Computed values

- the reaction COOH* → CO* + OH* on Co/Si-terminated CoSi(100): r2SCAN+rVV10//rev-vdW-DF2 (remark: the same calculation in rev-vdW-DF2 missed its lab check; the saddle is mainly another motion than the bond's breaking; the slab's lower magnetic state isn't used) activation energy (E_a) relative to the adsorbed reactant state 0.78 eV
- decomposition step of surface-bound cyclic CH(O)CH2CHCHCHCH to cyclic CH(O)CHCHCHCHCH plus adsorbed H on Rh(111): rev-vdW-DF2 (remark: this method missed its lab check; the saddle is mainly another motion than the bond's breaking) activation energy (E_a) relative to the adsorbed reactant state 0.41 eV
- splitting of MoO(CH3)* into co-products MoO* and CH3* on the (110) face of molybdenum: r2SCAN+rVV10//rev-vdW-DF2 (remark: the same calculation in rev-vdW-DF2 missed its lab check) activation energy (E_a) relative to the adsorbed reactant state 0.39 eV
- step with initial state cyclo[C(CHC)CCCHCHCH]* and final state CCHCHCHC(C)CHC* on Ru (10-11): r2SCAN+rVV10//rev-vdW-DF2 (remark: the same calculation in rev-vdW-DF2 missed its lab check; the barrier may be far too high, as the path may not begin at the reactant's lowest pose) activation energy (E_a) relative to the adsorbed reactant state 1.34 eV
- the reaction C2H5* → CH3CH* + H* on Sc/Si-terminated ScSi(010) (axes c < a < b): RPBE//rev-vdW-DF2 activation energy (E_a) relative to the adsorbed reactant state 1.74 eV
- splitting of surface-bound MoO(NH3)Cl4 into surface-bound MoO(NH2)Cl4 and one hydrogen adatom on the (001) face of beta-Mo2N terminated by molybdenum and nitrogen: RPBE//rev-vdW-DF2 (remark: a much lower path may exist) activation energy (E_a) relative to the adsorbed reactant state 2.74 eV
- reaction HI* → H* + I* on Al/Ni-terminated NiAl(110) precovered with 10.7 O per nm², surface cell area 0.94 nm²: rev-vdW-DF2 (remark: this method missed its lab check on clean surfaces' barriers; the surface itself rearranges; an adsorbed state may be short-lived; the saddle is mainly another motion than the bond's breaking) activation energy (E_a) relative to the adsorbed reactant state 0.20 eV
- reaction TaCp(CO)3* → TaCp(CO)2* + CO* on Si-terminated TaSi2(10-12): rev-vdW-DF2 (remark: this method missed its lab check; the surface itself rearranges; the barrier may be far too high, as the path may not begin at the reactant's lowest pose; an earlier saddle may be higher) activation energy (E_a) relative to the adsorbed reactant state 0.88 eV
- CH2NH(a) → CH2N(a) + H(a) on CoAl(110)-Al/Co: RPBE//rev-vdW-DF2 activation energy (E_a) relative to the adsorbed reactant state 0.67 eV, apparent activation barrier, referenced to the gas-phase reactant -0.43 eV
- splitting of CH3C(O)2CHC(CH3)O* into co-products CH3C(CH)O* and CH3C(O)O* on the (111) face of nickel: optB88-vdW//rev-vdW-DF2 (remark: the same calculation in rev-vdW-DF2 missed its lab check) activation energy (E_a) relative to the adsorbed reactant state 0.25 eV
- elementary step *NH → *H + *N on the Si-terminated tetragonal WSi2(112) surface: optB88-vdW//rev-vdW-DF2 (remark: the same calculation in rev-vdW-DF2 missed its lab check; the surface itself rearranges) activation energy (E_a) relative to the adsorbed reactant state 1.31 eV
- the reaction P(CH3)2* → PCH3* + CH3* on Cu(111): RPBE//rev-vdW-DF2 activation energy (E_a) relative to the adsorbed reactant state 1.41 eV
- CH3CH2O(ads) → CH3CHO(ads) + H(ads) on the Ir(111) surface: RPBE//rev-vdW-DF2 activation energy (E_a) relative to the adsorbed reactant state 0.09 eV
- C2H6_ad → 2 CH3_ad on Al/Rh-terminated RhAl(110): rev-vdW-DF2 (remark: this method missed its lab check) activation energy (E_a) relative to the adsorbed reactant state 2.38 eV, apparent activation barrier, referenced to the gas-phase reactant 2.13 eV
- CHCHCHCHCHCHCHC(ads) → CHCHCHCH(ads) + CHCHCHC(ads) on Al-terminated theta-CuAl2(001): r2SCAN+rVV10//rev-vdW-DF2 (remark: the same calculation in rev-vdW-DF2 missed its lab check) activation energy (E_a) relative to the adsorbed reactant state 1.53 eV
- surface step cyclo[C(CH2CH3)(SiCl2)CHCHCHCH]* → cyclo[C(CH2CH3)(SiCl)CHCHCHCH]* + Cl* on the Ni-terminated δ-Ni2Si(100) surface, axes b < a < c: optB88-vdW//rev-vdW-DF2 (remark: the same calculation in rev-vdW-DF2 missed its lab check) activation energy (E_a) relative to the adsorbed reactant state 0.27 eV
- conversion of Ta(CH3O)3(NH2)* to Ta(CH3OH)(CH3O)2(NH)* on N-terminated ε-TaN(10-11): optB88-vdW//rev-vdW-DF2 (remark: the same calculation in rev-vdW-DF2 missed its lab check) activation energy (E_a) relative to the adsorbed reactant state 1.24 eV
- the reaction H2* → 2 H* on Al-terminated RuAl(100) precovered with 14.9 F per nm², 1.07 nm² cell: r2SCAN+rVV10//rev-vdW-DF2 (remark: the same calculation in rev-vdW-DF2 missed its lab check on clean surfaces' barriers; the surface itself rearranges) activation energy (E_a) relative to the adsorbed reactant state 1.55 eV, reverse E_a relative to isolated adsorbed products 2.49 eV, apparent activation barrier, referenced to the gas-phase reactant 1.49 eV, TS energy shift, covered minus clean surface, gas-referenced 0.69 eV
- CH2NH* → CH2* + NH* on Si-terminated C54-TiSi2(111): r2SCAN+rVV10//rev-vdW-DF2 (remark: the same calculation in rev-vdW-DF2 missed its lab check) activation energy (E_a) relative to the adsorbed reactant state 1.32 eV, apparent activation barrier, referenced to the gas-phase reactant -0.62 eV
- fragmentation of Ti(N(CH3)2)Cl2 into TiCl2 and N(CH3)2 (all adsorbed) on the aluminum-terminated (110) facet of Al3Ti: rev-vdW-DF2 (remark: this method missed its lab check) activation energy (E_a) relative to the adsorbed reactant state 0.92 eV
- dissociation of adsorbed SiClF2 into SiClF* and F* on Si-terminated t-MoSi2(112) (tetragonal): RPBE//rev-vdW-DF2 (remark: the saddle has no imaginary mode on a rigid slab) activation energy (E_a) relative to the adsorbed reactant state 0.67 eV
- surface reaction SiH2N(C(CH3)(NCH(CH3)2))(CH(CH3)2)(ads) → iPr-amd(ads) + SiH2(ads) on the Co/Si termination of CoSi2(110), iPr-amd: N,N'-diisopropylacetamidinate: r2SCAN+rVV10//rev-vdW-DF2 (remark: the same calculation in rev-vdW-DF2 missed its lab check; the barrier may be too low, as DFT didn't follow the whole path) activation energy (E_a) relative to the adsorbed reactant state 0.59 eV
- CH3CHCHC(a) → CH3CCHC(a) + H(a) on IrAl(110)-Al/Ir: rev-vdW-DF2 (remark: this method missed its lab check) activation energy (E_a) relative to the adsorbed reactant state 0.98 eV
- reaction Ni(CH2CHCH2)(Cp)* → Ni(CH2CHCH2)* + (Cp)* on Si-terminated NiSi2(111): r2SCAN+rVV10//rev-vdW-DF2 (remark: the same calculation in rev-vdW-DF2 missed its lab check; DFT didn't follow the whole path) activation energy (E_a) relative to the adsorbed reactant state 0.59 eV, apparent activation barrier, referenced to the gas-phase reactant -1.35 eV
- PtCl2_ad → PtCl_ad + Cl_ad on PtSi (011) (Si-terminated, axes b < a < c): optB88-vdW//rev-vdW-DF2 (remark: the same calculation in rev-vdW-DF2 missed its lab check; the surface itself rearranges) activation energy (E_a) relative to the adsorbed reactant state 0.36 eV
- CH3N(C)CHCN(CH)CH3(ads) → CH3N(C)CHCN(C)CH3(ads) + H(ads) on the Co(0001) surface: r2SCAN+rVV10//rev-vdW-DF2 (remark: the same calculation in rev-vdW-DF2 missed its lab check) activation energy (E_a) relative to the adsorbed reactant state 0.51 eV
- RuH(PF3)3* dissociation to Ru(PF3)3* + H* over the Ru/Si-terminated CsCl-type RuSi(110) slab: r2SCAN+rVV10//rev-vdW-DF2 (remark: the same calculation in rev-vdW-DF2 missed its lab check) activation energy (E_a) relative to the adsorbed reactant state 1.09 eV
- SiHBr(ads) → SiH(ads) + Br(ads) on the W(110) surface: optB88-vdW//rev-vdW-DF2 (remark: the same calculation in rev-vdW-DF2 missed its lab check) activation energy (E_a) relative to the adsorbed reactant state 0.25 eV
- CH3CNCH3_ad → CH3NCCH2_ad + H_ad on IrSi (011) (Si-terminated, axes b < a < c): RPBE//rev-vdW-DF2 activation energy (E_a) relative to the adsorbed reactant state 1.34 eV
- surface reaction Ti(NH3)Br4(ads) → Ti(HBr)(NH2)Br3(ads) on TiN(100) with N/Ti termination: r2SCAN+rVV10//rev-vdW-DF2 (remark: the same calculation in rev-vdW-DF2 missed its lab check; further bonds break past the saddle) activation energy (E_a) relative to the adsorbed reactant state 1.61 eV